Simulation summary

Within PET-OMat-S (machine-learned potential), TaWSiC3 (space group P3m1) is found to have a second-order elastic constant C$_{44}$ of 34.07 GPa, a Poisson's ratio (Hill) of 0.362, a longitudinal sound velocity v$_{l}$ (polycrystalline) of 5.560 km/s, a transverse wave speed c$_{T}$ in a polycrystalline solid of 2.583 km/s and a Debye characteristic temperature from elastic data of 372.5 K.

Sn3Ge2Si (space group P3m1) was studied in GFN1-xTB (tight binding), where its second-order elastic constant C$_{44}$ equals 19.21 GPa, its Poisson's ratio (Hill) equals 0.351, its empirically predicted hardness H$_{V}$ equals 3.284 GPa, its longitudinal sound velocity v$_{l}$ (polycrystalline) equals 4.256 km/s, its transverse wave speed c$_{T}$ in a polycrystalline solid equals 2.039 km/s and its Debye characteristic temperature from elastic data equals 224.8 K.

HfMn$_{3}$P$_{2}$ (space group I4mm) was studied in MACE-MPA-0 (machine-learned potential), where its second-order elastic constant C$_{44}$ equals 57.78 GPa, its Poisson's ratio (Hill) equals 0.306, its longitudinal sound velocity v$_{l}$ (polycrystalline) equals 5.299 km/s, its transverse wave speed c$_{T}$ in a polycrystalline solid equals 2.799 km/s and its Debye characteristic temperature from elastic data equals 391.0 K.

BeMgSi$_{2}$P$_{4}$ (space group I$\bar{4}$) was studied in PET-MAD-S 1.6 (machine-learned potential), where its second-order elastic constant C$_{44}$ equals 62.41 GPa, its Poisson's ratio (Hill) equals 0.259, its longitudinal sound velocity v$_{l}$ (polycrystalline) equals 7.881 km/s, its transverse wave speed c$_{T}$ in a polycrystalline solid equals 4.495 km/s and its Debye characteristic temperature from elastic data equals 558.6 K.